Ba2Sr2AgAuO4F2 in C2/m, No. 12 (4:4 superlattice) was studied in PBEsol, where its directionally averaged hole effective mass (harmonic mean) equals 8.255 m_0, its VRH shear modulus G equals 10.58 GPa, its Young's modulus E in the Hill approximation equals 29.52 GPa, its Poisson's ratio (Voigt–Reuss–Hill average) equals 0.395, its longitudinal wave velocity of the polycrystalline aggregate equals 3.240 km s⁻¹ and its transverse elastic wave velocity in the polycrystal equals 1.352 km s⁻¹.
Within PBEsol, the barium strontium carbide BaSrC4 in Cm, No. 8 (1:1 superlattice) is found to have an average volume per atom of 21 A^3/atom.